Computed values

1. Ti2MoCu [No. 225]: DFT-HSE06 (remark: doubtful: it includes the strain energy of another functional's geometry) formation energy from the elements -0.06 eV per atom
2. RaAgSF [No. 129], (100) slab, 8.6 Å film: revTPSS electron affinity χ 2.39 eV